DFT results

Crystal; System; Method; d(S–Zn) for the bond to the surface before the kick [Å]; Mean S-H bond length within the group before the kick [Å]; Total Bader charge of the group before recoil [e]; Initial Bader charge of the S recoil atom [e]; avg. Bader charge (bonded Zn neighbors, pre-kick) [e]
zinc-blende ZnS(110), with one H2S for each top Zn, a third of them split into SH and H; recoil ejection of H2S from the surface, kick along the outward normal to the group H2S as a whole, which has 1 S-Zn bond to the surface and whose S lies 0.76 Å below the highest atom, 1.22 nm² cell at 0 K; r²SCAN; 2.47; 1.37; 0.06; -0.15; 0.92